Calculated properties

PbTl2OsO6 (R-3, no. 148) by hybrid DFT (HSE06) => calculated largest Eg near the Fermi energy 0.584 eV, calculated highest occupied to lowest unoccupied eigenvalue gap 0.584 eV
GeSi2 (Pmna, no. 53), (001) surface, 5.5 Å film with H-terminated surfaces by sX-LDA => ionization potential 5.46 eV
In2GeSTe2 (P3m1, no. 156) by PET-OMAD-S (machine-learned potential) => atomic volume 25.4 A^3/atom
BaMgGe (Pnma, no. 62) by MACE-MPA-0 (machine-learned potential) => enthalpy of formation -0.49 eV per atom
MgAg3ZnGa (P21/m), (100) surface, 14.8 Å film by WC (remark: doubtful: it includes the strain energy of another functional's geometry) => surface energy 1.20 J/m2
CaIrInGa2Al (Pmma, no. 51) by DFT (r2SCAN) => enthalpy of formation -0.56 eV per atom
MgHfZrPd (P4mm), (110) surface, 11.5 Å film by DFT-PBEsol => vacuum work function 3.94 eV
Ca2SnO4 (dicalcium stannate) (Pbam, no. 55), phosphorus substitutional on oxygen (PO) (4-fold site), substitution level 1/16 by hybrid DFT (HSE06) => cell length a 5.841 Å, length of lattice vector b 10.02 Å, unit cell dimension c 3.287 Å, doped-site bond distance d_avg, averaged over the 4 nearest neighbours 2.605 Å, lattice volume change on a per-atom basis 5.578 %
monoclinic tantalum(IV) telluride (C2/m, no. 12), bismuth substitutional on tellurium (BiTe) (site 3 of 3), substitution level 1/18 by vdW-DF-cx (remark: doubtful: it includes the strain energy of another functional's geometry) => ΔE_sub 1.20 eV
Zr3TiB2 (Cm) by DFT-PBEsol => DOS near EF (about ±0.4 eV) 0.806 states/eV per atom, Voigt–Reuss–Hill shear modulus 75.42 GPa, VRH Young's modulus 190.6 GPa, ω_max(Γ) of the simulation cell 655.2 cm⁻¹, ΔE_mix vs. C2/m Zr2B and C2/m Ti2B 36.37 meV/atom, VRH Poisson's ratio 0.263
CaRuAsF (P4/nmm, no. 129), (100) surface, d_slab = 8.1 Å by DFT (r2SCAN) => vacuum work function 3.79 eV
Co5Ag3 (Imm2) by EAM (force field) => Voigt–Reuss–Hill shear modulus 45.24 GPa, VRH Young's modulus 123.7 GPa, VRH Poisson's ratio 0.367, longitudinal sound velocity vl (polycrystalline) 4.769 km s⁻¹, shear sound speed (polycrystalline) 2.187 km s⁻¹, Debye temperature ΘD from the average sound velocity 307.6 K
TaWMoP3 (R3), Ti substituting for Ta, 1 in 4 by SevenNet-l3i5 (machine-learned potential) => ΔE_sub -0.56 eV
Y3PdAg2 (P4/mmm, no. 123) by DFT-PBEsol => atomic volume 22.2 A^3/atom
Pb3O4 (trilead tetraoxide) (Pbam, no. 55), boron substitutional on oxygen (BO) (4-fold site), substitution level 1/16 by DFT (r2SCAN) => ΔE_sub 6.10 eV
HfCo6Ga5 (Cmmm, no. 65), (010) surface, d_slab = 18.3 Å by DFT (r2SCAN) => surface energy 1.50 J/m2